First-principles data

Crystal	Symmetry	System	Method	Electron effective mass [electron masses]	experiment
SiC	P-6m2	-	r²SCAN+rVV10	0.42	SiC (α, wurtzite, P63mc): electron mass = 0.6 m_e
rhombohedral AlIn₃O₆	R3	-	LDA	0.22	-
monoclinic AlGaIn₂O₆	Cm	biaxial ε_∥ = +2%, (001) plane	GGA-PBE	0.21	-
HfSSe	C2/m	+3.6% shear strain between [010] and [100]	rev-vdW-DF2	0.43	-
monoclinic GaAl₂In₃P₃As₃	Cm	ε_[001] = -3%, uniaxial	GLLB-SC	0.12	-
trigonal AlIn₅N₆	P31m	-	r²SCAN	0.08	-
monoclinic Sn₅S₃Se₇	Cm	-	r²SCAN+rVV10	0.30	-
monoclinic AlScYN₃	C2/m	under 1.5 GPa pressure	GGA-PBE	0.30	-
sinoite (disilicon dinitride oxide)	-	-	PBEsol+D3(BJ)	0.46	-
PbSi5C6	P3m1	-	GFN1-xTB (tight binding)	0.75	-
orthorhombic Sn₂Pb₄S₄TeSe	Amm2	-	GGA-PBE	0.47	-
Zn3InScO6	R3m	on the lattice of Zn3InGaO6	GGA-PBEsol	0.26	-